First-principles data

At the r2SCAN+rVV10 level, the band of the antisymmetric C-H stretch of CH3 bonded to Si (the higher in wavenumber of 2 such; 3 modes per cell) at the reacting site after the step SiMe3(NMe2) → SiMe3* + NMe2* on pristine α-Al2O3(0001) (1.4 nm² surface cell) (remark: not checked against measurements; the product may have lower forms) shows a per-cell infrared absorption intensity for light polarized normal to the surface of 0.5 km/mol.

At the ωB97X-D3(BJ) level, gaseous NiCp2⁺ (doublet, cation of: bis(cyclopentadienyl)nickel) (remark: a structure keeps a stray imaginary mode) shows a smallest nickel–carbon internuclear separation (central atom to ligand) of 2.057 angstrom, a longest Ni(center)–C(ligand) distance of 2.126 angstrom and a θ(Cp-Ni-Cp) of 180 °.